| crystal | case | theory | remark | TS energy vs. gas-phase reactant [eV] |
|---|---|---|---|---|
| CH3CH2I* → CH2CH2I* + H* on Mo(110) precovered with 5.3 Br/nm² | A = 1.12 nm² | r2SCAN+rVV10//rev-vdW-DF2 | the same calculation in rev-vdW-DF2 missed its lab check on clean surfaces' barriers; the layer rearranges into a higher form than its reference, and a lower one may exist; any barrier to entering the layer is left out; the saddle is mainly another motion than the bond's breaking; further bonds break past the saddle | -0.60 |